With r2SCAN meta-GGA, we obtain for Cu₂FeBr₄ (I4̄2m) a calculated Eg of 0.59 eV.
With r2SCAN meta-GGA, we obtain for Cs₂N₃I (P4/mbm) a calculated Eg of 4.64 eV.